With r2SCAN, we obtain for a Ga atom (bonded to 4 O; 3.40 Å from the defect) at an O vacancy holding one H (charge +1; as H on metal; the missing O was bonded to 2 In and 1 Zn; nearest metals In at 2.0 Å, In at 2.2 Å, Zn at 2.6 Å, Ga at 3.4 Å and Ga at 3.6 Å) in amorphous InGaZnO4 (remark: not checked against measurements; a learned potential made the glass; includes a lasting rearrangement of the glass; without the cell's charged background, about 0.2 eV higher per unit of positive charge; with the core hole its sign may differ) an initial-state Ga 1s core-level binding energy shift relative to the Ga average in the defect-free film of -0.25 eV and an initial-state chemical shift of the Ga 1s XPS binding energy from the same atom's defect-free value of 0.01 eV.